Q: What does r²SCAN give for IrAg$_3$ (Cmmm) (on the lattice of IrRh3)?
A: The N(E) within ~0.2 eV of E$_F$ is 0.560 states/eV per atom, the average band velocity magnitude at E$_F$ is 5.140 10⁵ m/s, the polarization-averaged intraband plasma energy is 6.547 eV and the (ρλ)_avg over directions is 8.057 10⁻¹⁶ Ω m².

Q: What does LDA give for Hf$_2$ZrTi$_3$N$_6$ (C2/m) (at 12 GPa)?
A: The average volume per atom is 10 Å³ per atom.

Q: What does r²SCAN give for La6AlInC2 (Fm-3m)?
A: The E$_{form}$ is -0.4 eV/atom.

Task: estimate the GGA-PBEsol result for CrAs$_2$ (P6$_3$/mmc) (remark: without LO-TO splitting).
Answer: highest-frequency Γ mode without LO–TO splitting 405 1/cm

Task: estimate the PET-OMAD-S (machine-learned potential) result for PbZn$_3$Se$_3$Te (Pmm2).
Answer: average volume per atom 27 Å³ per atom

Q: What does HSE give for LuGaO$_3$ (R-3c)?
A: The effective mass of electrons is 0.37 m₀.

Task: estimate the r²SCAN result for 1T-Li$_2$NiO$_2$ (remark: without LO-TO splitting).
Answer: highest-frequency Γ mode without LO–TO splitting 592 1/cm

Q: What does r²SCAN give for PbGaAlSe$_4$ (P4/nbm)?
A: The average volume per atom is 27 Å³ per atom.

Task: estimate the r2SCAN+SOC result for KAgPbF$_6$ (P312).
Answer: average volume per atom 19 Å³ per atom

Q: What does PBEsol+U give for BeAu$_2$SiSe$_4$ (I-42m)?
A: The average volume per atom is 22 Å³ per atom.

Task: estimate the r²SCAN result for Na2GeMoN4 (I-4) (-1.6% uniaxial strain along [001]).
Answer: ε$_s$ 13

Q: What does PET-MAD-S 1.6 (machine-learned potential) give for KTlH$_2$Br$_4$ (I422)?
A: The bulk modulus is 15 GPa.